## ferroelectric Pca2_1 Hf0.5Zr0.5O2(111) film sandwiched between Ru(0001) electrodes under short-circuit conditions, 6 cation planes thick, ordered alloy, hcp Ru strained to fit the film, abrupt single-domain model, polarization counted from cubic fluorite, with Nb in place of all the outermost cations and 1/2 O added for each outermost cation at its top interface, polarized toward the top interface
TASK on r2SCAN+rVV10 geometries results
remark: not checked against measurements; the film became distorted at an interface
shift of the top interface's electron barrier from the stoichiometric interface's: -0.22 eV